- gas-phase dissociative electron attachment e⁻ + Nb(NtBu)F2 → Nb(NtBu)F⁻ + F: B2GP-PLYP-D3(BJ)//ωB97X-D3(BJ) (remark: not checked against measurements; a ground state's spin is unsure) thermochemical threshold at 0 K 5.36 eV
- the gas-phase dissociative ionization e⁻ + SeMe(iPr) → Se(iPr)⁺ + CH3 + 2 e⁻: PBE0-D3(BJ)//ωB97X-D3(BJ) (remark: not checked against measurements) thermochemical threshold at 0 K 11.08 eV
- the gas-phase dissociative electron attachment e⁻ + C2H3Cl → CHCl⁻ + CH2, parent molecule: chloroethylene: PBE0-D3(BJ)//ωB97X-D3(BJ) (remark: not checked against measurements) thermochemical threshold at 0 K 5.73 eV
- gas-phase dissociative ionization e⁻ + SnMe2I2 → SnMe2I⁺ + I + 2 e⁻: ωB97M-V//ωB97X-D3(BJ) (remark: not checked against measurements) thermochemical threshold at 0 K 9.55 eV
- gas-phase ion-pair formation e⁻ + GeH2Et2 → GeHEt2⁺ + H⁻ + e⁻: ωB97M-V//ωB97X-D3(BJ) (remark: not checked against measurements) thermochemical threshold at 0 K 9.33 eV
- gas-phase dissociative electron attachment e⁻ + NEt2 → NEt⁻ + C2H5, parent molecule: diethylaminyl radical: ωB97M-V//ωB97X-D3(BJ) (remark: not checked against measurements) thermochemical threshold at 0 K 2.92 eV
- gas-phase dissociative electron attachment e⁻ + SiF2(OtBu) → SiF2⁻ + OtBu: PBE0-D3(BJ)//ωB97X-D3(BJ) (remark: not checked against measurements) thermochemical threshold at 0 K 2.51 eV
- gas-phase electron-impact reaction e + SnO(OH)2 → SnO(OH)⁺ + OH + 2e with rearrangement of the cation: B2GP-PLYP-D3(BJ)//ωB97X-D3(BJ) (remark: not checked against measurements) thermochemical threshold at 0 K 11.83 eV
- e + GeCl2(OH2) → Cl + GeCl(OH2)+ + 2e (dissociative ionization, gas phase): r2SCAN-D4//ωB97X-D3(BJ) (remark: not checked against measurements) thermochemical threshold at 0 K 10.72 eV
- the gas-phase dissociative ionization e⁻ + GeMe(OH)3 → Ge(OH)3 + CH3⁺ + 2 e⁻: r2SCAN-D4//ωB97X-D3(BJ) (remark: not checked against measurements) thermochemical threshold at 0 K 13.32 eV
- the gas-phase dissociative electron attachment e⁻ + SiCl2(thf) → SiCl(thf) + Cl⁻, thf: tetrahydrofuran: PBE0-D3(BJ)//ωB97X-D3(BJ) (remark: not checked against measurements) thermochemical threshold at 0 K 0.85 eV
- the gas-phase dissociative electron attachment e⁻ + Co(SiCl3)(CO) → Co(SiCl3)⁻ + CO: PBE0-D3(BJ)//ωB97X-D3(BJ) (remark: not checked against measurements; a ground state's spin is unsure) thermochemical threshold at 0 K -0.12 eV
- e + CF3Cl → Cl + CF3+ + 2e (dissociative ionization, gas phase): CCSD(T)//ωB97X-D3(BJ) thermochemical threshold at 0 K 12.71 eV
- the gas-phase dissociative electron attachment e⁻ + GeF3I → GeF2I + F⁻: r2SCAN-D4//ωB97X-D3(BJ) (remark: not checked against measurements) thermochemical threshold at 0 K 1.71 eV
- dissociative electron capture by Al(OAc) to form Al + OAc⁻ in the gas phase: CCSD(T)//ωB97X-D3(BJ) (remark: not checked against measurements) thermochemical threshold at 0 K 2.18 eV
- gas-phase electron-impact dissociative ionization GaCl(OH)2 + e⁻ → Cl⁺ + Ga(OH)2 + 2e⁻: CCSD(T)//ωB97X-D3(BJ) (remark: not checked against measurements) thermochemical threshold at 0 K 17.22 eV
- gas-phase dissociative ionization e⁻ + Ir(NMe2)2 → Ir(NMe2)⁺ + NMe2 + 2 e⁻: PBE0-D3(BJ)//ωB97X-D3(BJ) (remark: not checked against measurements; a ground state's spin is unsure) thermochemical threshold at 0 K 10.61 eV
- gas-phase dissociative ionization e⁻ + Ga(CH2Ph)Cl2 → GaCl2 + CH2Ph⁺ + 2 e⁻: r2SCAN-D4//ωB97X-D3(BJ) (remark: not checked against measurements) thermochemical threshold at 0 K 9.75 eV
- the gas-phase dissociative electron attachment e⁻ + GaH2(NHMe) → GaH2⁻ + NHMe: ωB97M-V//ωB97X-D3(BJ) (remark: not checked against measurements) thermochemical threshold at 0 K 2.47 eV
- gas-phase dissociative ionization e⁻ + HfCl4(SMe2) → HfCl4⁺ + Me2S + 2 e⁻: B2GP-PLYP-D3(BJ)//ωB97X-D3(BJ) (remark: not checked against measurements) thermochemical threshold at 0 K 12.31 eV
- electron-induced dipolar dissociation of gaseous RhH(CO)4 into H⁻ and Rh(CO)4⁺: r2SCAN-D4//ωB97X-D3(BJ) (remark: not checked against measurements) thermochemical threshold at 0 K 9.09 eV
- the gas-phase ion-pair formation e⁻ + GeMe3(OMe) → GeMe2(OMe)⁺ + CH3⁻ + e⁻: PBE0-D3(BJ)//ωB97X-D3(BJ) (remark: not checked against measurements) thermochemical threshold at 0 K 9.70 eV
- the gas-phase dissociative electron attachment e⁻ + AsI2 → AsI⁻ + I: ωB97M-V//ωB97X-D3(BJ) (remark: not checked against measurements) thermochemical threshold at 0 K 0.35 eV
- the gas-phase dissociative ionization e⁻ + CoCp(C2H4)2 → CoCp(C2H4) + C2H4⁺ + 2 e⁻: B2GP-PLYP-D3(BJ)//ωB97X-D3(BJ) (remark: not checked against measurements; the double hybrid and the other functionals disagree; spin-contaminated) thermochemical threshold at 0 K 12.39 eV
- gas-phase dissociative ionization e⁻ + Mn(iPr-amd) → Mn + iPr-amd⁺ (rearranged) + 2 e⁻, iPr-amd: N,N'-diisopropylacetamidinato: ωB97M-V//ωB97X-D3(BJ) (remark: not checked against measurements) thermochemical threshold at 0 K 8.06 eV
- gas-phase dissociative ionization e⁻ + SnMe2(CF3) → SnMe(CF3) + CH3⁺ + 2 e⁻: ωB97M-V//ωB97X-D3(BJ) (remark: not checked against measurements) thermochemical threshold at 0 K 11.35 eV
- the gas-phase dissociative ionization e⁻ + Hf(NH2) → Hf⁺ + NH2 + 2 e⁻: r2SCAN-D4//ωB97X-D3(BJ) (remark: not checked against measurements; an atom's spin-orbit lowering may be too small) thermochemical threshold at 0 K 10.89 eV
- e + CoOCl → Cl + CoO+ + 2e (dissociative ionization, gas phase): B2GP-PLYP-D3(BJ)//ωB97X-D3(BJ) (remark: not checked against measurements) thermochemical threshold at 0 K 12.79 eV
- gas-phase dissociative ionization e⁻ + Zn(iBu) → Zn + iBu⁺ (rearranged) + 2 e⁻: r2SCAN-D4//ωB97X-D3(BJ) (remark: not checked against measurements) thermochemical threshold at 0 K 7.05 eV
- electron-induced dipolar dissociation of gaseous SbCl3(OH2) into Cl⁻ and SbCl2(OH2)⁺: ωB97M-V//ωB97X-D3(BJ) (remark: not checked against measurements) thermochemical threshold at 0 K 6.97 eV
- electron-induced dipolar dissociation of gaseous Ru(CO)3(PF3) into Ru(CO)3⁺ and PF3⁻: ωB97M-V//ωB97X-D3(BJ) (remark: not checked against measurements) thermochemical threshold at 0 K 9.21 eV
- Mo(C4H6)(CO)3⁻ formation from gaseous Mo(C4H6)(CO)4 by electron-induced dipolar dissociation with loss of CO⁺, ligand: butadiene: B2GP-PLYP-D3(BJ)//ωB97X-D3(BJ) (remark: not checked against measurements) thermochemical threshold at 0 K 13.75 eV